Calculated properties

When the reaction Hf-N + HCl → Hf-Cl + H-N of one molecule with one Hf-N bond in amorphous Hf2Si2O5N2 (at one 2.17 Å bond picked as typical, with the attacked Hf bonded to 3 N and 5 O, and the leaving N to 1 Si and 3 Hf at angles of 90°, 109° and 125° to the bond) is calculated with r²SCAN+rVV10 (remark: a learned potential made the glass; the molecule falls apart with no barrier; the attacked bond doesn't fully break), the computed HOMO–LUMO gap of the product cell at Γ is 3.31 eV.
When an ordered monolayer of the thiol C18H38S (R-SH → RS* + ½ H2, R = octadecyl) on bare W(110) substrate (packing density 4.72 molecules/nm², 1 per supercell) is calculated with rev-vdW-DF2 (remark: this kind of calculation missed its lab check), the SAM thickness (uncoated surface's top atom to molecules' top atom, H atoms excluded) is 21.0 Å.
We ran PBEsol on HSE06 geometries on an interstitial vanadium atom neighboring a gold substitutional in silicon (Si) (charge 0, spin 1, about C3v symmetry, nucleus: V with 9 Si at 2.46 to 2.75 Å and 1 Au at 2.58 Å, part of the defect and with the most spin) (remark: not checked against measurements) and found that its ⁵¹V quadrupolar coupling constant is 0.42 MHz.
When cobalt (Co) [P6_3/mmc, No. 194] (under [2-1-10] uniaxial tensile stress) is calculated with r²SCAN (remark: not checked against measurements; the functionals may not fail in the same way; this functional wrongly puts hcp cobalt above fcc, which may make its peak early; the crystal gives way abruptly), the critical engineering strain ε_c at peak tensile stress is 3.1 %.
When vacancy-assisted hafnium migration in iridium dioxide (IrO2) [P4_2/mnm, No. 136] (replacing iridium, with an iridium-site vacancy as its partner) is calculated with optB86b-vdW on r²SCAN geometries (remark: not checked against measurements; a structure wasn't relaxed in its final electronic state), the impurity–vacancy binding energy (positive if attractive) is 0.13 eV.
When Co on B's site in BN [F-43m] (charge +1, spin 1/2, about Cs symmetry, nucleus: N with 3 B at 1.52 to 1.57 Å and 1 Co at 1.74 Å, 1.74 Å from the atom with the most spin) is calculated with r²SCAN on HSE06 geometries, the e²Qq/h (¹⁴N) is -0.73 MHz and the Voronoi spin population of the atom is 0.104 electrons.
When the reactant complex of the gas-phase protolysis Nb(N(CH3)2)5 + H2O2 → Nb(N(CH3)2)4(OOH) + HN(CH3)2 (singlet) is calculated with ωB97X-D3(BJ), the ΔS(298 K, 1 bar) relative to separated reactants is -180.4 J/(mol K) and the Hirshfeld group charge Q of the atoms originating from the first reactant is -0.04 e.
When an O atom (bonded to 2 In and 1 Ga; 3.37 Å from the defect) at an O vacancy (charge 0; the missing O was bonded to 3 Ga; nearest metals Ga at 1.4 Å, Ga at 1.9 Å, Ga at 2.3 Å, In at 3.4 Å and Ga at 3.7 Å) in In-Ga-O in the amorphous phase (In:Ga at. ratio 1:1) is calculated with HSE06 on r²SCAN geometries (remark: such values missed their lab check; a learned potential made the glass), the electric quadrupole coupling constant C_Q of the O-17 nucleus is 5.55 MHz.
We ran r²SCAN ΔSCF on r²SCAN+rVV10 geometries on a Cl atom (in Cl3Ga; bonded to Ga; one of 2 alike) of reacted GaCl3 (inserted into a surface Ge-Si bond) on Si0.5Ge0.5(100)-(2×1), with one H on each dimer atom (coverage 0.82 per nm²) (remark: its lab check passed, but had no case like this; one random arrangement of the alloy; other products may be lower) and found that its Cl 2p3/2 binding energy (referenced to the vacuum level of the adsorbate-free surface, calibrated to one measured line) is 203.15 eV.
We ran ωB97M-V/SMD//B3LYP-D4 on the aqueous oxidation of the Si-Sb bond of SiH2(OH)-SbH2 (a cluster model of antimony-doped silicon) by H2O2 with NH3 (microsolvated by 3 additional waters, 1 M etchant with its components preassociated, oxidation via a stepwise route) (remark: this method missed its lab check) and found that its electronic energy ΔE of the product complex referenced to the free reactants is -475.0 kJ/mol.
We ran r²SCAN on HSE06 geometries on F on N's site next to Mn on Ga's site in wurtzite GaN [P63mc] (charge +2, spin 2, about Cs symmetry, nucleus: Ga with 4 N at 1.93 to 1.98 Å, 3.13 Å from the atom with the most spin, mean of 2 alike) (remark: the isotropic part lacks core polarization; in a test radical the isotropic part was over 25% off the all-electron value) and found that its gallium-69 contact hyperfine constant is 11.0 MHz and its ⁶⁹Ga anisotropic hyperfine parameter b (A∥ = a + 2b) is 0.67 MHz.
We ran r²SCAN+rVV10 on the band of the rock of CH3 bonded to C (mixed with the C-O stretch of O bonded to Al and C; the 2nd highest in wavenumber of 3 such; one mode per cell) at the reacting site after the step O-SiMe3* + AlMe2(OiPr) → O-AlMe(OiPr)* + SiMe4 (earlier: SiMe3(NMe2) binds at O-H and loses NMe2 as HNMe2) on alpha-cristobalite SiO2 (101) surface carrying 4.9 × 10¹⁴ single silanols/cm² (cell area 1.6 nm²) (remark: not checked against measurements; the product may have lower forms) and found that its infrared band strength per cell for out-of-plane polarisation is 4.3 km/mol.
We ran r²SCAN on an N vacancy with added F near the interface of Si3N4 on the polar faces of GaN (GaN(0001)/a-Si3N4, Ga face, interface 1, distance 5.1 Å into a-Si3N4) (remark: one site in one model; includes a wider rearrangement of the stack; not checked against measurements) and found that its F binding energy (positive if bound) relative to interstitial F 4.7 Å into amorphous Si3N4, Fermi level at mid-gap of GaN is 0.90 eV and its F binding energy, E_F at the bottom of the GaN conduction band, reference interstitial F 4.7 Å into amorphous Si3N4, positive when bound is -1.94 eV.
When ferroelectric orthorhombic (Pca2_1) HfO2(111) sandwiched between short-circuited Ag(111) electrodes (6 cation layers thick, fcc Ag strained to match the film, abrupt interfaces, single domain, polarization referenced to cubic fluorite) is calculated with PBEsol with a finer k-mesh on r²SCAN+rVV10 geometries (remark: the same calculation in HSE06 missed its lab check; the electrode is strained by up to 7.0%; an electrode reconstructed), the φ_Bn at the interface where P points from the electrode into the film is 1.71 eV, the conduction-band offset from the electrode Fermi level (P toward the interface) is 1.13 eV, the Φ_p (P pointing away from the interface) is 2.64 eV and the Schottky barrier for holes Φ_Bp (P toward the contact) is 3.22 eV.
We ran GGA-PBEsol on the Σ3 (55-1)/(117)[1-10] asymmetric tilt grain boundary in fcc Cu (pulled along its normal at 0 K with the lateral lattice held, 53-site bicrystal 2.5 Å across at its narrowest with boundaries 13 Å apart, 450 eV cutoff, strain counted from the clean bicrystal's length, tension positive) and found that its normal stress σ_n (ε = 0%) is 0.0 GPa, its normal stress σ_n (ε = 3%) is 5.4 GPa, its normal stress σ_n (ε = 6%) is 9.6 GPa, its normal stress σ_n (ε = 9%) is 13.4 GPa, its normal stress σ_n (ε = 12%) is 14.3 GPa and its normal stress σ_n (ε = 13.5%) is 15.5 GPa.
We ran TASK on B on C's site near the interface of SiO2 on the polar faces of 4H-SiC (3.8 Å into the 4H-SiC from interface 1, the Si face, (0001), of 4H-SiC against SiO2) (remark: one site in one model; shallow levels aren't counted) and found that its favored charge state with the Fermi energy at the 4H-SiC VBM is 0.00 e and its stable charge state at the CBM of 4H-SiC is -1 e.